{"compound": "AcP", "space_group": "Fm-3m", "method": "r2SCAN+rVV10, harmonic", "r2SCAN-calculated lowest optical vibrational frequency at Γ (minus sign for imaginary modes) [1/cm]": 144, "maximum Γ-point phonon frequency ω_max (r²SCAN, no non-analytic term correction) [1/cm]": 144, "lowest r2SCAN phonon frequency at zone-boundary points q = G/2 (negative if imaginary) [1/cm]": 68, "phonon ω_min (r2SCAN, negative if imaginary, else 0) [1/cm]": 0, "r²SCAN maximum phonon frequency ω_max [1/cm]": 273, "first moment of the normalized r2SCAN phonon density of states [1/cm]": 146}
{"compound": "LaErAl4", "space_group": "P6/mmm", "method": "r2SCAN, harmonic", "r2SCAN-calculated lowest optical vibrational frequency at Γ (minus sign for imaginary modes) [1/cm]": 107, "maximum Γ-point phonon frequency ω_max (r²SCAN, no non-analytic term correction) [1/cm]": 355, "lowest r2SCAN phonon frequency at zone-boundary points q = G/2 (negative if imaginary) [1/cm]": 46, "phonon ω_min (r2SCAN, negative if imaginary, else 0) [1/cm]": 0, "r²SCAN maximum phonon frequency ω_max [1/cm]": 357, "first moment of the normalized r2SCAN phonon density of states [1/cm]": 192}
{"compound": "Ni₄ThLa", "space_group": "P4/nmm", "method": "r2SCAN, harmonic", "r2SCAN-calculated lowest optical vibrational frequency at Γ (minus sign for imaginary modes) [1/cm]": 39, "maximum Γ-point phonon frequency ω_max (r²SCAN, no non-analytic term correction) [1/cm]": 231, "lowest r2SCAN phonon frequency at zone-boundary points q = G/2 (negative if imaginary) [1/cm]": -49, "phonon ω_min (r2SCAN, negative if imaginary, else 0) [1/cm]": -49, "r²SCAN maximum phonon frequency ω_max [1/cm]": 234}
{"compound": "LaLiSb", "space_group": "F-43m", "method": "r2SCAN, harmonic", "r2SCAN-calculated lowest optical vibrational frequency at Γ (minus sign for imaginary modes) [1/cm]": 134, "maximum Γ-point phonon frequency ω_max (r²SCAN, no non-analytic term correction) [1/cm]": 342, "lowest r2SCAN phonon frequency at zone-boundary points q = G/2 (negative if imaginary) [1/cm]": 53, "phonon ω_min (r2SCAN, negative if imaginary, else 0) [1/cm]": 0, "r²SCAN maximum phonon frequency ω_max [1/cm]": 361, "first moment of the normalized r2SCAN phonon density of states [1/cm]": 174}
{"compound": "ZrAg₂K₂Te₄", "space_group": "C222", "method": "r2SCAN+rVV10, harmonic", "r2SCAN-calculated lowest optical vibrational frequency at Γ (minus sign for imaginary modes) [1/cm]": 33, "maximum Γ-point phonon frequency ω_max (r²SCAN, no non-analytic term correction) [1/cm]": 232, "lowest r2SCAN phonon frequency at zone-boundary points q = G/2 (negative if imaginary) [1/cm]": 16, "phonon ω_min (r2SCAN, negative if imaginary, else 0) [1/cm]": 0, "r²SCAN maximum phonon frequency ω_max [1/cm]": 239, "first moment of the normalized r2SCAN phonon density of states [1/cm]": 101}
{"compound": "SrNb2O3(PO4)2", "space_group": "R32", "method": "r2SCAN, harmonic", "r2SCAN-calculated lowest optical vibrational frequency at Γ (minus sign for imaginary modes) [1/cm]": -7, "maximum Γ-point phonon frequency ω_max (r²SCAN, no non-analytic term correction) [1/cm]": 1200, "lowest r2SCAN phonon frequency at zone-boundary points q = G/2 (negative if imaginary) [1/cm]": 33, "r²SCAN maximum phonon frequency ω_max [1/cm]": 1215}
{"compound": "ZnSc₃O", "space_group": "Pm-3m", "method": "r2SCAN, harmonic", "r2SCAN-calculated lowest optical vibrational frequency at Γ (minus sign for imaginary modes) [1/cm]": 144, "maximum Γ-point phonon frequency ω_max (r²SCAN, no non-analytic term correction) [1/cm]": 506, "lowest r2SCAN phonon frequency at zone-boundary points q = G/2 (negative if imaginary) [1/cm]": 32, "phonon ω_min (r2SCAN, negative if imaginary, else 0) [1/cm]": 0, "r²SCAN maximum phonon frequency ω_max [1/cm]": 506, "first moment of the normalized r2SCAN phonon density of states [1/cm]": 242}